Simulation summary

Formula, Symmetry, Case, Functional, Remark, Result
CH3OH* dissociation to CH2OH* + H* on CH2CHCH2/Ir(111) with 2.9 CH2CHCH2 species/nm², -, supercell area of 1.03 nm², optB88-vdW//rev-vdW-DF2, the same calculation in rev-vdW-DF2 missed its lab check on clean surfaces' barriers, activation barrier from the adsorbed reactant 0.96 eV; reverse activation barrier from the separately adsorbed products 0.92 eV; energy of the transition state relative to the gas-phase reactant 0.39 eV
aqueous oxidation of the Si-Si bond of SiH3-SiH3 (a cluster model of silicon) by H2O2 with H3O⁺, -, "extra explicit H2O: 3, etchant: 1 M and preassociated, oxidation: single-step", LC-ωPBE-D3(BJ)/SMD//B3LYP-D4, this method missed its lab check, "log10 of the Eyring rate per bond in s⁻¹ (25 °C, 1 mol/L of preassociated etchant) -13.3"
Sb interstitial in a-Ta4N5, -, "relaxation started from the biggest holes in the network, averaged over sites", r2SCAN, "this method missed its lab check; a learned potential made the glass; an estimate, as the glass settled further at some sites; single hops understate the barrier to diffusion", solution energy at the easiest hop's saddle (against bulk Sb) 4.33 eV
Al3Zr (zirconium trialuminide), "I4/mmm, #139", "freestanding 1.08 nm (001) film, D0₂₃ structure, 7 atomic layers, Al-terminated on both faces with the cut 2.14 Å above the next Al/Zr layer, 300 K, current along [110]", PBEsol + non-self-consistent spin-orbit coupling on rescaled r2SCAN geometries, not checked against measurements, ballistic conductance per width 7.90 G₀/nm; ballistic conductance per cross-sectional area 0.570 ×10¹⁵ S/m²; ratio to the bulk's ballistic conductance per area 1.31; ratio to the bulk's conductivity (at the same constant relaxation time) 1.15
amorphous In-Ga oxide (In:Ga = 1:2), -, "O atom (bonded to 3 Ga; 2.82 Å from the defect) at an O vacancy holding one H (charge -1; as H on metal; the missing O was bonded to 3 Ga; nearest metals Ga at 2.0 Å, Ga at 2.0 Å, Ga at 2.6 Å, In at 3.2 Å and Ga at 3.3 Å)", r2SCAN, "such values missed their lab check; a learned potential made the glass; metals trap two of the electrons, and in HSE06 such forms are almost never as stable as charge +1", quadrupole coupling C_Q of ¹⁷O 4.28 MHz; field-gradient asymmetry η 0.47
monoclinic HfO2, P21/c, "In on Hf's site next to Ti on Hf's site, charge 0, spin 1/2, about C1 symmetry, nucleus: Hf with 7 O at 2.04 to 2.21 Å, 2.21 Å from the atom with the most spin", HSE06, "hardly checked against measurements for such a metal; a lower, rearranged state exists; the isotropic part lacks core polarization", isotropic ¹⁷⁷Hf hyperfine coupling a -15.1 MHz; axial ¹⁷⁷Hf hyperfine coupling b (A∥ = a + 2b) -0.67 MHz
amorphous 4:1:1 indium-gallium-zinc oxide, -, "In atom (bonded to 6 O; 3.75 Å from the defect) at an O vacancy (charge 0; the missing O was bonded to 3 In and 2 Zn; nearest metals In at 1.5 Å, In at 2.3 Å, In at 2.4 Å, Zn at 2.4 Å and Zn at 2.5 Å)", r2SCAN, not checked against measurements; a learned potential made the glass; with the core hole its sign may differ, initial-state In 1s binding-energy shift (relative to its element's mean in the defect-free film) -0.23 eV; initial-state In 1s binding-energy shift (relative to the same atom without the defect) -0.06 eV
Ni(111) (clean), -, "band of the Ni-O stretch of O bonded to Mo and Ni (2 modes per cell) at the reacting site after the step MoO2Cl2 → MoO2Cl* + Cl*, 0.8 nm² surface cell", rev-vdW-DF2, such values missed their lab check in r2SCAN+rVV10; the product may have lower forms, harmonic wavenumber (intensity-weighted mean) 327 cm-1
"release of chd from adsorbed Ru(chd)(CO)3 to give adsorbed Ru(CO)3, with the chd staying adsorbed, on Ru(10-15)", -, "chd: 1,3-cyclohexadiene", optB88-vdW//rev-vdW-DF2, this method puts whole depositions too far uphill, reaction energy (each species adsorbed separately) -1.31 eV
TaC (tantalum(IV) carbide), "Fm-3m, #225", Re-on-Ta substitution, r2SCAN, not checked against measurements, solution energy (against bulk Re and bulk Ta) 2.94 eV
Ta(110) with 3.3 Br per nm² on its terrace, -, "etch step *TaBr2 + *Br → TaBr3(g) (the Ta is an adatom, and takes Br from the terrace), 1.23 nm² cell", rev-vdW-DF2//r2SCAN+rVV10, not checked against measurements; other bonds change too, "reaction energy (to the adsorbed products, before desorption) 0.79 eV"
surface reaction SiH2Cl2(ad) → SiH2Cl(ad) + Cl(ad) on the Si termination of C54-TiSi2(111) in the presence of 15.4 preadsorbed F atoms per nm², -, supercell area of 1.36 nm², harmonic transition-state theory on RPBE//rev-vdW-DF2, the layer has a lower arrangement that the search missed; the surface itself rearranges; counts from the reactant's rearranged layer; may include a further rebuilding of the surface, "log10 of the reaction probability per collision from the gas (300 °C, if the layer doesn't block it) -30.8"
HfZrO4 (hafnium zirconate), "Pc, #7", "defect pair of a C-on-O substitution and a F-on-O substitution, polar orthorhombic phase, Hf and Zr in alternate (001) planes, charge -2, spin 1/2, on the O site with 1 Hf and 2 Zr at a mean 2.11 Å and the O site with 2 Hf and 2 Zr at a mean 2.19 Å, about C1 symmetry, nucleus: F with 2 Zr at 2.14 to 2.37 Å and 1 Hf at 2.27 Å, part of the defect, 2.14 Å from the atom with the most spin", PBEsol on HSE06 geometries, -, net spin on the atom (in its Voronoi cell) 0.015 electrons
the aqueous cleavage of the Ti-O bond of Ti(OH)3-OTi(OH)3 (a cluster model of TiO2) by F⁻, -, "2 further explicit waters, etchant at 1 mol/L, a path on which the metal first binds the new group", ωB97M-V/SMD//B3LYP-D4, "this method missed its lab check; includes the metal's uptake of water; the metal may hold too few waters; forms with a further bridge, which can be much lower, were left out", electronic energy of the reactant complex relative to the separated reactants -83.2 kJ/mol; electronic energy of the first transition state relative to the separated reactants (Ti-F forms) -68.9 kJ/mol; electronic energy of the intermediate relative to the separated reactants (with the bond whole and a new group other than water on the metal) -113.8 kJ/mol; electronic energy of the second transition state relative to the separated reactants (Ti-O breaks) -66.0 kJ/mol; electronic energy of the product complex relative to the separated reactants -73.7 kJ/mol
amorphous 1:1:2 indium-gallium-zinc oxide, -, "O atom (bonded to 1 In, 1 Ga and 2 Zn at 1.84 to 2.21 Å), pristine, quenched model 8", HSE06 on r2SCAN geometries, such values missed their lab check; a learned potential made the glass, quadrupole coupling C_Q of ¹⁷O 4.00 MHz
gas-phase ligand exchange PtH(MeCp)(CH3)2 + AlH3 → PtH2(MeCp)(CH3) + AlH2(CH3), -, -, ωB97X-D3(BJ), -, "transition-state entropy at 298 K and 1 bar (relative to the separated reactants, singlet path, step 2 of 2) -164.7 J/(mol K); zero-point contribution to the transition-state enthalpy (relative to the separated reactants, singlet path, step 2 of 2) 9.2 kJ/mol"
zinc-blende GaP, F-43m, "Mg on Ga's site next to O on P's site, charge -1, Cs symmetry, local vibrational mode: the 3rd highest of 3, in a phonon gap", r2SCAN, "its lab check passed, but had no case like this", "harmonic wavenumber 282 cm-1; harmonic wavenumber (64-site cell, one k-point) 281 cm-1; harmonic wavenumber (¹⁸O in place of ¹⁶O at the defect's O) 281 cm-1; harmonic wavenumber (²⁶Mg in place of ²⁴Mg at the defect's Mg) 279 cm-1"
Re interstitial in a-TaC, -, "relaxation started from the biggest holes in the network, averaged over sites", r2SCAN, this method missed its lab check; a learned potential made the glass; the glass settled further at some sites; other atoms move most in some hops; single hops understate the barrier to diffusion, barrier of the easiest single hop 1.52 eV
second intermediate in the aqueous cleavage of the Si-As bond of SiH2(OH)-AsH2 (a cluster model of arsenic-doped silicon) by F⁻ with NH4⁺, -, "3 further explicit waters, etchant at 1 mol/L, its parts already together, associative path; at this point: with the bond broken and a new group on the center", ωB97M-V/SMD//B3LYP-D4, -, intrinsic atomic orbital charge on the central Si 1.43 e; intrinsic atomic orbital charge on the leaving As -0.60 e; Si-F Wiberg bond order (new bond) 0.58
rutile germanium oxide, "P4_2/mnm, #136", "Pt-on-Ge substitution, charge +1, spin 1/2, about D2h symmetry, nucleus: Pt with 6 O at 1.91 to 1.95 Å, part of the defect and with the most spin", PBEsol on HSE06 geometries, "transition-metal guests' couplings missed their lab check; much of the isotropic part may be the PAW potential's error; the orbital term is left out, and may be large", isotropic ¹⁹⁵Pt hyperfine coupling a -461 MHz
"clean (010) face of orthorhombic NiSi (Pnma, shortest axis b)", -, "surface Ni atom (bonded to 4 Si, and to N of the adsorbate; 0.4 Å above the adsorbate-free surface's top heavy atom) beside intact adsorbed Ta(NMe2)5, coverage 0.44 × 10¹⁴ cm⁻²", RPBE ΔSCF on r2SCAN+rVV10 geometries, "its lab check passed, but had no case like this; the thin slab distorts; the surface is metastable, as it has a lower form; at best metastable, as a reacted form is lower", core-level Ni 2p3/2 binding-energy shift (relative to the substrate's own line) -0.78 eV
"MFM capacitor at 0 V (ferroelectric: tetragonal P4mm KNbO3 (001), both electrodes: V (001))", -, "16 cation planes thick, ending in NbO2 below and KO above, bcc V strained to fit the film, abrupt single-domain model", r2SCAN+rVV10, not checked against measurements, lower principal strain of the electrode to fit the film (positive if tensile) -5.8 %; higher principal strain of the electrode to fit the film (positive if tensile) -5.8 %
aqueous etch step in which HF2⁻ breaks the Si-O bond of the Ga-silicate cluster SiF3-OGa(OH)2(H2O), -, "explicit solvation by 3 further H2O, 1 mol dm⁻³ etchant, by an associative mechanism", ωB97M-V/SMD//B3LYP-D4, "this method missed its lab check; includes the metal's uptake of water; the metal may hold too few waters; forms with a further bridge, which can be much lower, were left out", "Gibbs energy of the reactant complex relative to the separated reactants (25 °C) -6.0 kJ/mol; Gibbs energy of the first transition state relative to the separated reactants (Si-F forms and H transfer, 25 °C) 6.3 kJ/mol; Gibbs energy of the first intermediate relative to the separated reactants (adduct, 25 °C) -32.3 kJ/mol; Gibbs energy of the second intermediate relative to the separated reactants (adduct, 25 °C) -27.5 kJ/mol; Gibbs energy of the third transition state relative to the separated reactants (Si-F forms and H transfer, 25 °C) -14.2 kJ/mol; Gibbs energy of the third intermediate relative to the separated reactants (adduct, 25 °C) -67.4 kJ/mol"
alpha-Al2O3, R-3c, "C on O's site next to Ca on Al's site, charge -1, spin 1, about C1 symmetry, nucleus: Al with 5 O at 1.85 to 1.98 Å and 1 C at 2.08 Å, 2.08 Å from the atom with the most spin", DD-PBE0 on HSE06 geometries, the isotropic part lacks core polarization, isotropic ²⁷Al hyperfine coupling a 37.2 MHz; axial ²⁷Al hyperfine coupling b (A∥ = a + 2b) 6.16 MHz